Simulation summary

At the r2SCAN+SOC level, CuRh<sub>2</sub>Pt (space group #65) shows a formation energy of 0.02 eV per atom.
According to MACE-MPA-0 (machine-learned potential), NbGaPb<sub>2</sub>O<sub>6</sub> (space group #123) has a formation energy of -1.95 eV per atom.